the gas-phase ion-pair formation e⁻ + RhH(chd) → RhH⁻ + chd⁺ + e⁻ (chd: 1,3-cyclohexadiene) was studied in ωB97M-V//ωB97X-D3(BJ) (remark: not checked against measurements; the double hybrid and the other functionals disagree), where its thermodynamic threshold (T = 0 K) equals 9.10 eV.
Within B2GP-PLYP-D3(BJ)//ωB97X-D3(BJ), the gas-phase dissociative ionization e⁻ + SnCl3(SMe) → SnCl3 + SMe⁺ + 2 e⁻ (remark: not checked against measurements) is found to have a thermodynamic threshold (T = 0 K) of 11.88 eV.
Within PBE0-D3(BJ)//ωB97X-D3(BJ), the gas-phase dissociative ionization e⁻ + B(OEt)3 → B(OEt)2⁺ + OEt + 2 e⁻ (remark: not checked against measurements; a structure keeps a stray imaginary mode) is found to have a thermodynamic threshold (T = 0 K) of 11.26 eV.
Within PBE0-D3(BJ)//ωB97X-D3(BJ), the gas-phase ion-pair formation e⁻ + AlF3(NCMe) → AlF3⁻ + MeCN⁺ + e⁻ (NCMe: acetonitrile) (remark: not checked against measurements) is found to have a thermodynamic threshold (T = 0 K) of 12.09 eV.
Within r2SCAN-D4//ωB97X-D3(BJ), CF₃CO⁻ formation by electron attachment to gas-phase CF₃COF with loss of a neutral fluorine atom (parent molecule: trifluoroacetyl fluoride) (remark: not checked against measurements) is found to have a thermodynamic threshold (T = 0 K) of 3.71 eV.
Within ωB97M-V//ωB97X-D3(BJ), the gas-phase DEA reaction e⁻ + LaH → La + H⁻ (remark: not checked against measurements; includes a large, rough spin-orbit shift; spin-contaminated; an atom's spin-orbit lowering may be too small) is found to have a thermodynamic threshold (T = 0 K) of 1.93 eV.
the gas-phase ion-pair formation e⁻ + InMe2(NC4H8) → InMe(NC4H8)⁺ + CH3⁻ + e⁻ (ligand: pyrrolidino) was studied in r2SCAN-D4//ωB97X-D3(BJ) (remark: not checked against measurements), where its thermodynamic threshold (T = 0 K) equals 8.66 eV.
Within PBE0-D3(BJ)//ωB97X-D3(BJ), dissociative electron attachment to gas-phase YO(OH) forming OH⁻ and YO (remark: not checked against measurements) is found to have a thermodynamic threshold (T = 0 K) of 2.88 eV.